Calculated properties

PET-OMat-S (machine-learned potential) run on monoclinic Hf₂Zr₂NbN₅ (C2), Na at the Zr position (site 1 of 2), substitution level 1/6 finished: substitution energy E_sub = 1.79 eV
LDA run on tetragonal Zr₃GeO₈ (I4̄2m), La at the Zr position (4-fold site), substitution level 1/6 (remark: doubtful: it includes the strain energy of another functional's geometry) finished: substitution energy E_sub = 3.23 eV
LDA run on Sn2Ge3Si3 (Amm2), Al substituting for Sn, 1 in 8 (remark: doubtful: it includes the strain energy of another functional's geometry) finished: substitution energy E_sub = 0.16 eV
HSE06 run on orthorhombic In₃AlAs₂Sb₂ (Amm2), Hg at the In position (site 2 of 2), substitution level 1/12 (remark: doubtful: it includes the strain energy of another functional's geometry) finished: substitution energy E_sub = 1.22 eV
MS-PBEl run on cubic TiMnFe₄ (F4̄3m), Sc at the Ti position, substitution level 1/4 (remark: doubtful: it includes the strain energy of another functional's geometry) finished: substitution energy E_sub = 0.58 eV
r2SCAN run on monoclinic TaNb₄Se₂S₂ (C2/m), Br at the S position, substitution level 1/6 finished: substitution energy E_sub = 2.19 eV
r2SCAN run on melilite-type Eu₂MgSi₂O₇, Y at the Eu position, substitution level 1/8 finished: substitution energy E_sub = 1.40 eV
r2SCAN run on BaAgBi (P63/mmc), La substituting for Ba, 1 in 8 finished: substitution energy E_sub = 0.67 eV
PBEsol run on orthorhombic YPt₅Pd₂ (Pbam), Cu at the Pd position, substitution level 1/8 finished: substitution energy E_sub = 0.08 eV
MACE-MPA-0 (machine-learned potential) run on C15 LaRh2 (Fd-3m), Ag substituting for Rh, 1 in 16 finished: substitution energy E_sub = 0.78 eV
HSE06 run on Fe4TiSi3 (P4/mmm), N substituting for Si (site 3 of 3), 1 in 12 finished: substitution energy E_sub = 3.81 eV
r2SCAN+D3(BJ) run on tetragonal Na₂CdSnS₄ (I4̄), Sr at the Na position (site 2 of 2), substitution level 1/8 finished: substitution energy E_sub = -0.87 eV
r2SCAN run on orthorhombic MgCrGaS₄ (Imma), Sb at the S position (next to 1 Cr, 2 Ga and 1 Mg), substitution level 1/16 (remark: doubtful) finished: substitution energy E_sub = 3.20 eV
PBEsol run on rhombohedral ZrCo₃B₂ (R3̄m), Y at the Zr position (site 1 of 2), substitution level 1/6 finished: substitution energy E_sub = 0.78 eV
r2SCAN run on trigonal Ir₂Pt (P3̄m1), Ag at the Pt position, substitution level 1/9 finished: substitution energy E_sub = 0.72 eV
r2SCAN+SOC run on hexagonal Sc₂SbBi (P6₃/mmc), Cd at the Sc position, substitution level 1/16 finished: substitution energy E_sub = 2.60 eV